crystal, symmetry, system, functional, remark, result
monoclinic HfO2, "P21/c, No. 14", "F_i–H_i center, N↑ − N↓ equivalent to 1 μB at q = -1 and 0 μB at q = -2, higher-lying local minimum at q = -2", DD-r²SCAN + one-dimensional multiphonon theory with HSE06 coupling, "one charge is never the lowest (negative U); the pair isn't bound at some charges; such values missed their lab check badly, and real capture can be far faster", "electron-capture cross section of the -1 charge state at 300 K, direct multiphonon process 4.6e-17 cm²"
3C-SiC, F-43m, "vacancy of Si, net spin 2 μB at charge 0 and 3 μB at charge -1, in a metastable form at charge 0", DD-r²SCAN + one-dimensional multiphonon theory with HSE06 coupling, "may be a broken-symmetry spin state; other routes probably dominate; depends on where the coupling is taken; such values missed their lab check badly, and real capture can be far faster", "electron-capture cross section of the 0 charge state at 300 K, direct multiphonon process 1.5e-21 cm²"
wurtzite GaN, -, "point defect Pb_Ga, overall spin moment 1 μB when the defect charge is 0, 0 μB when it is -1", HISS + one-dimensional multiphonon theory with HSE06 coupling, "such values missed their lab check badly, and real capture can be far faster", "electron-capture cross section of the 0 charge state at 300 K, direct multiphonon process 1.1e-13 cm²"